Simulation summary

PBEsol on rescaled r2SCAN geometries gives a free-standing 2.35 nm thick (110) film of cubic niobium [Im$\bar{3}$m, no. 229] (10 atomic layers thick, [001] transport direction, T = 300 K) (remark: not checked against measurements) a ballistic conductance per width G/W at -0.2 eV relative to the Fermi level of 57.1 G₀/nm, a ballistic conductance per width G/W at -0.1 eV relative to the Fermi level of 54.8 G₀/nm, a ballistic conductance per width G/W at +0.1 eV relative to the Fermi level of 49.0 G₀/nm and a ballistic conductance per width G/W at +0.2 eV relative to the Fermi level of 45.3 G₀/nm.
r2SCAN gives Cl_O in low-density a-InGaZnO$_4$ (5.53 g/cm³) (on the site of a host O formerly bound to In (2.14 Å), In (2.18 Å), In (2.25 Å) and In (2.26 Å)) (remark: a learned potential made the glass; not checked against measurements; one site in one model; the ion has left its site, so it's more like an interstitial near a neutral vacancy; in a larger cell the conduction band may take its electrons) a transition level (+1/-1) below E$_c$ of -0.53 eV.
r2SCAN ΔSCF on r2SCAN+rVV10 geometries predicts that an F atom (bonded to Hf) of intact adsorbed HfF4 on adsorbate-free Mo (110) facet (surface coverage 0.89 nm⁻²) (remark: its lab check passed, but had no case like this) has a F 1s binding energy (referenced to the Fermi level, calibrated to one measured line) of 684.64 eV.
HSE06 on r2SCAN+rVV10 geometries gives polar orthorhombic (Pca21) ZrO$_2$ with Co on 3.12% of the cation sites and compensating vacancies on 1.56% of the O sites (fully relaxed at zero stress, one Zr$_{31}$CoO$_{63}$ special quasirandom structure, uniform switching path that exchanges the polar and spacer layers) a theoretical energy band gap (at the transition state) of 4.41 eV.
HSE06 + transition-state theory with a kT/h prefactor gives an O vacancy near the interface of Si4O5N2 on Si(001) (0.3 Å into the amorphous Si4O5N2 from interface 1, total charge +1, reaction: Si-H-Si → Si-Si + H on a nearby anion) (remark: one path at one site in one model; an end point may not be fully relaxed; more than one step, with one saddle converged; the path dips below its start; not checked against measurements) a log₁₀ of the forward reaction rate (s⁻¹) including zero-point energy at 125 °C of -7.6 and a log₁₀ of the forward reaction rate (s⁻¹) including zero-point energy at 400 °C of 1.0.
PBE0-D3(BJ)//ωB97X-D3(BJ) predicts that the Pt(CO) + Cl channel of gas-phase PtCl(CO) dissociation (remark: not checked against measurements) has a ΔE$_{diss}$(0 K) of 3.22 eV.
PBEsol + transition-state theory with r2SCAN vibrations predicts that orthorhombic iridium monosilicide [Pnma, no. 62] (off-stoichiometric, +0.2 at.% Ir) (remark: the same calculation in r2SCAN missed its lab check on diffusion in compounds; the perfect crystal would probably distort at 0 K; the crystal distorts easily, so it may depend on the cell; may not be converged with the cell's size; a lower path may exist) has a diffusion activation energy Q of Ir along [010] for net transport, not tracer diffusion, at 300 °C of 1.48 eV, a log10 D_Ir (cm²/s) at 100 °C, ∥ b, net transport, not tracer of -26.8, a log10 D_Ir (cm²/s) at 300 °C, ∥ b, net transport, not tracer of -19.9 and a log10 D_Ir (cm²/s) at 400 °C, ∥ b, net transport, not tracer of -18.0.
r2SCAN+rVV10 gives an isolated ZnO(11$\bar{2}$0) slab of 10 cation planes built from the P6_3mc wurtzite phase (with 1 adsorbed H$_2$O per face in a 29 Å² surface unit cell) (remark: not checked against measurements; sensitive to the arrangement of H; the k-mesh can miss a band edge) a mean IE of the two faces of 6.37 eV, an electron affinity χ (two-surface average) of 4.88 eV and a theoretical energy band gap (counting any surface states) of 1.49 eV.
transition-state theory on optB88-vdW//r2SCAN+rVV10 predicts that HfCl4 adsorbed on a full inhibitor layer of butanoic acid (bound by nPrCOOH + OH* → C4H7O2* + H2O; 3.4 per nm²), less one molecule per cell, on amorphous SiO2 with 4.1 OH per nm² (1.45 nm² cell) (remark: not checked against measurements; one patch of a glass that a learned potential made; the slab has a lower form; with estimated vibrations) has an E$_a$(molecular desorption, 250 °C) in the Arrhenius rate law of 1.83 eV, a log10[k$_{des}$,mol (s⁻¹)] at 150 °C of -3.8, a log10[k$_{des}$,mol (s⁻¹)] at 250 °C of 0.3 and a log10[k$_{des}$,mol (s⁻¹)] at 350 °C of 3.2.
PBEsol on r2SCAN geometries gives In migration by the vacancy mechanism in TiSi2 [Fddd] (on Si's site, paired with a vacancy of Si, axes a < b < c) (remark: the same calculation in r2SCAN missed its lab check) an activation energy for diffusion with a frozen-in vacancy concentration of 0.56 eV.
r2SCAN+rVV10 gives NH$_3$ on unpassivated InAs(110) (intact molecule, surface coverage 0.64 nm^-2) a substrate deformation energy E$_{def}$,sub of 0.10 eV, a ΔE$_{def}$ of the adsorbate of 0.00 eV, an interaction energy between the deformed adsorbate and the deformed surface of -1.27 eV, a nonlocal correlation contribution to the adsorption energy (dispersion) of -0.13 eV, an adsorption ΔZPE of 0.10 eV and a maximum harmonic frequency of the adsorbate of 3545 cm⁻¹.
transition-state theory on rev-vdW-DF2//r2SCAN+rVV10 gives the reaction Ru(dmbd)(CO)2* + H2 → RuH(CO)2(dmbd·H)* (and then RuC8H12O2 leaves to the gas) on a-HfO$_2$ with 6.7 OH groups per nm² after chemisorption of Ru(DMBD)(CO)$_3$ as Ru(DMBD)(CO)$_2$* with loss of CO (supercell area 1.19 nm², p$_{gas}$ = 10 Pa) (remark: not checked against measurements; one patch of a glass that a learned potential made; the precursor's own reaction is doubtful; the saddle may be that of another motion) a log10 of the surface reaction rate constant relative to the adsorbed state, k in s⁻¹, T = 250 °C of 5.8.